When Zr8Co3Pd in C222 is calculated with r2SCAN meta-GGA, the average Zr Bader charge is 0.86 e, the average Co Bader charge is -1.67 e and the average Pd Bader charge is -1.85 e.
When Cu2Mg3(AsO4)3 in C2/c is calculated with r²SCAN+U, the average Cu Bader charge is 0.93 e, the average Mg Bader charge is 1.78 e, the average As Bader charge is 2.86 e and the average O Bader charge is -1.32 e.
When Cs2RbLaBr6 in P21/c is calculated with r²SCAN+rVV10, the average Cs Bader charge is 0.86 e, the average Rb Bader charge is 0.84 e, the average La Bader charge is 2.02 e and the average Br Bader charge is -0.76 e.
When FeBe4Al in F-43m is calculated with r2SCAN meta-GGA, the average Fe Bader charge is -1.73 e, the average Be Bader charge is 1.16 e and the average Al Bader charge is 1.68 e.
When AuAsSe in P21/c is calculated with r²SCAN+rVV10, the average Au Bader charge is -0.07 e, the average As Bader charge is 0.37 e and the average Se Bader charge is -0.30 e.
We ran r2SCAN meta-GGA on PbZnP2O7 in P21/c and found that its average Pb Bader charge is 1.57 e, its average Zn Bader charge is 1.44 e, its average P Bader charge is 3.87 e and its average O Bader charge is -1.54 e.
When VCo5Ir6 in Immm is calculated with r2SCAN meta-GGA, the average V Bader charge is 1.35 e, the average Co Bader charge is 0.43 e and the average Ir Bader charge is -0.58 e.
When BaSrGa2 in Amm2 is calculated with r2SCAN meta-GGA, the average Ba Bader charge is 1.09 e, the average Sr Bader charge is 1.28 e and the average Ga Bader charge is -1.19 e.
We ran r2SCAN meta-GGA on TaRu2 in Pnma and found that its average Ta Bader charge is 1.39 e and its average Ru Bader charge is -0.69 e.
We ran r2SCAN meta-GGA on Pm6NiSi2S14 in P3 and found that its average Pm Bader charge is 1.98 e, its average Ni Bader charge is 0.84 e, its average Si Bader charge is 2.72 e and its average S Bader charge is -1.30 e.
When NpPuO4 in R-3m is calculated with r²SCAN+U, the average Np Bader charge is 2.57 e, the average Pu Bader charge is 2.51 e and the average O Bader charge is -1.27 e.
When CrRu2Zn in P4/mmm is calculated with r2SCAN meta-GGA, the average Cr Bader charge is 0.87 e, the average Ru Bader charge is -0.58 e and the average Zn Bader charge is 0.29 e.
We ran r2SCAN meta-GGA on Sc4IrZn3 in P4/mmm and found that its average Sc Bader charge is 1.51 e, its average Ir Bader charge is -2.47 e and its average Zn Bader charge is -1.19 e.
We ran r2SCAN meta-GGA on La21Mn8C12Bi7 in Fm-3m and found that its average La Bader charge is 1.44 e, its average Mn Bader charge is 0.45 e, its average C Bader charge is -1.79 e and its average Bi Bader charge is -1.76 e.
When Sc2Cr2C3 in C2/m is calculated with r2SCAN meta-GGA, the average Sc Bader charge is 1.65 e, the average Cr Bader charge is 0.99 e and the average C Bader charge is -1.76 e.
When MgCoCl4·8H2O in P-1 is calculated with r²SCAN+U+rVV10, the average Mg Bader charge is 1.78 e, the average Co Bader charge is 1.36 e, the average O Bader charge is -1.26 e, the average H Bader charge is 0.62 e and the average Cl Bader charge is -0.73 e.
When C9H18AgClN6S3 in R3c is calculated with r²SCAN+rVV10, the average Ag Bader charge is 0.45 e, the average C Bader charge is 0.51 e, the average N Bader charge is -1.26 e, the average H Bader charge is 0.20 e, the average S Bader charge is -0.07 e and the average Cl Bader charge is -0.73 e.
When Y8Al3Ge9 in C2/m is calculated with r2SCAN meta-GGA, the average Y Bader charge is 1.57 e, the average Al Bader charge is 0.53 e and the average Ge Bader charge is -1.57 e.
We ran r2SCAN meta-GGA on Pt8Cu3B2 in C2/m and found that its average Pt Bader charge is -0.31 e, its average Cu Bader charge is 0.36 e and its average B Bader charge is 0.69 e.
When Sr2Ca2Cu3GaO9 in Ima2 is calculated with r2SCAN meta-GGA, the average Sr Bader charge is 1.61 e, the average Ca Bader charge is 1.58 e, the average Cu Bader charge is 1.12 e, the average Ga Bader charge is 1.84 e and the average O Bader charge is -1.28 e.
We ran r2SCAN meta-GGA on Pd5SnTe in P4/mmm and found that its average Pd Bader charge is -0.21 e, its average Sn Bader charge is 0.83 e and its average Te Bader charge is 0.24 e.
We ran r²SCAN+rVV10 on (C6H8N4)I2 in C2/m and found that its average C Bader charge is 0.34 e, its average H Bader charge is 0.35 e, its average N Bader charge is -0.85 e and its average I Bader charge is -0.73 e.
We ran r2SCAN meta-GGA on Sr5Al9 in R-3m and found that its average Sr Bader charge is 1.24 e and its average Al Bader charge is -0.69 e.
When T-La2CuO4 in I4/mmm is calculated with r2SCAN meta-GGA, the average La Bader charge is 2.11 e, the average Cu Bader charge is 1.14 e and the average O Bader charge is -1.34 e.